Simulation summary

Q: What does r2SCAN+rVV10 give for the clean distorted cubic TaN(100) surface with an adsorbed Au_6 cluster (lowest total energy among the structures sampled, no cluster-surface reaction) (remark: this method missed its lab check; the thin slab's layers came apart, and that gain counts as binding; the slab's magnetism may be an artefact; a soft, vacancy-free slab, unlike the real crystal)?
A: The cluster binding energy per atom vs. separated adatoms on the surface (positive = bound) is 0.36 eV, the energy per atom relative to the bulk metal is 0.19 eV, the per-atom atomisation energy of the adsorbed cluster into gas-phase atoms, leaving the clean slab is 3.63 eV and the splitting energy into 3-atom + 3-atom adsorbed clusters is 1.07 eV.

Task: estimate the r2SCAN with HSE06 band edges result for interstitial Si in ZrO2 (space group P42/nmc) (remark: a further charge may be stable; a lower state may be missing; the guest may have taken a host atom's site).
Answer: lower end of the stable charge-state range 0.00 e

Q: What does rev-vdW-DF2//r2SCAN+rVV10 give for bis(ethylcyclopentadienyl)ruthenium adsorbed on a full inhibitor layer of butanethiol (bound by BuSH → C4H9* + S* + ½ H2; 2.7 per nm²), less one molecule per cell, on bare W(110) (1.48 nm² cell) (remark: not checked against measurements)?
A: The non-dissociative adsorption energy (negative if bound) is -1.42 eV.

Task: estimate the HSE06-D3(BJ)//r2SCAN+rVV10 result for the reaction SiH3(nBu) → SiH2(nBu)* + H* (SiH3(nBu) = butylsilane) on amorphous Al2O3 with 7.2 OH per nm² (1.11 nm² cell) (remark: r2SCAN+rVV10 missed its lab check on barriers; includes a surface proton's move; one patch of a glass that a learned potential made; the slab has a lower form).
Answer: activation energy from the adsorbed state 0.94 eV

Q: What does PBE0-D3(BJ)//ωB97X-D3(BJ) give for the gas-phase dissociation GaMeF → GaMe + F (remark: not checked against measurements)?
A: The bond dissociation energy at 0 K is 4.01 eV.

Q: What does HSE06 give for a substitutional Nb impurity at the Ta site (Nb_Ta) in B-O5Ta2 (space group C2/c, monoclinic) (remark: this charge state isn't settled)?
A: The nearest-neighbor Nb-O distance (charge state +2) is 1.79 Å, the Δr(Nb) from the lattice site, q = +2 is 0.24 Å, the nearest-neighbor Nb-O distance (charge state 0) is 1.80 Å, the Δr(Nb) from the lattice site, q = 0 is 0.03 Å, the nearest-neighbor Nb-O distance (charge state -1) is 1.82 Å and the Δr(Nb) from the lattice site, q = -1 is 0.03 Å.

Q: What does transition-state theory on ωB97M-V//r2SCAN+rVV10 give for the reaction SiHCl(g) + H* → SiH2Cl* (insertion in a surface bond) at a surface C atom at a step's edge on H-terminated 4H-SiC(0001) with bilayer steps (surface supercell of 2.62 nm²) (remark: not checked against measurements)?
A: The log10 of the gas-surface reaction rate in s⁻¹ per free site at a reactant gas pressure of 1 Torr and 1100 °C is -2.7, the log10 of the gas-surface reaction rate in s⁻¹ per free site at a reactant gas pressure of 1 Torr and 1350 °C is -1.8, the log10 of the gas-surface reaction rate in s⁻¹ per free site at a reactant gas pressure of 1 Torr and 1600 °C is -1.2, the log₁₀ of the first-order rate constant for reaction from the adsorbed state, in s⁻¹, at 1100 °C is 6.2, the log₁₀ of the first-order rate constant for reaction from the adsorbed state, in s⁻¹, at 1350 °C is 7.2 and the log₁₀ of the first-order rate constant for reaction from the adsorbed state, in s⁻¹, at 1600 °C is 8.0.

Q: What does r2SCAN give for Zr on Al's site in zinc-blende AlAs (space group F-43m) (charge +1)?
A: The radial distance R of the 4 nearest As atoms from Zr is 2.59 Å and the spring constant along the Zr–As axis for each of the 4 nearest As atoms is 8.2 eV/Å².

Task: estimate the harmonic transition-state theory on optB88-vdW//rev-vdW-DF2 result for the reaction dmap* + H2O* → Hdmap* + OH* on Cu(111) (Hdmap: 1-dimethylamino-2-propanol, dmap: 1-dimethylamino-2-propoxide) (remark: the same calculation in rev-vdW-DF2 missed its lab check on barriers).
Answer: log10 k_fwd (s⁻¹ per site, unit coverages) at 200 °C 9.4, log10 k_fwd (s⁻¹ per site, unit coverages) at 300 °C 9.7, log10 k_fwd (s⁻¹ per site, unit coverages) at 400 °C 9.8 and log10 of the site-normalized backward rate constant in s⁻¹ at unit coverages, 300 °C 12.7

Q: What does r2SCAN on HSE06 geometries give for an Al antisite on the N site (Al_N) in wurtzite AlN (space group P6_3mc, hexagonal) (charge -1, spin 1/2, about Cs symmetry, nucleus: Al with 4 N at 1.86 to 1.90 Å, 4.84 Å from the atom with the most spin, mean of 2 alike)?
A: The ²⁷Al CQ is 2.73 MHz and the spin density integrated over the atom's Voronoi cell is 0.008 electrons.

Q: What does r2SCAN+rVV10 give for ZrO2 + 12.5 at.% Sc + 12.5 at.% Nb (cation basis), orthorhombic Pbca, antipolar (zero external stress, random alloy modelled by one Zr24Sc4Nb4O64 SQS)?
A: The average effective coordination number of Sc is 6.8, the average length of bonds to Sc is 2.162 Å, the average effective coordination number of Zr is 6.8, the average length of bonds to Zr is 2.144 Å, the average effective coordination number of Nb is 6.6 and the average length of bonds to Nb is 2.047 Å.

Task: estimate the r2SCAN result for Ba on Hf's site next to C on O's site in monoclinic HfO2 (space group P21/c) (charge +2, at a 3-fold site of O, C1 symmetry, local vibrational mode: the 2nd highest of 3, mainly a stretch of O-C) (remark: its lab check passed, but had no case like this; the structure may be metastable in r2SCAN).
Answer: ¹²C→¹³C isotope shift of the harmonic frequency for the defect's C atom -30.8 cm⁻¹ and harmonic isotopic shift on replacing ¹⁶O with ¹⁸O at a site 1.33 Å from the defect's C -18.4 cm⁻¹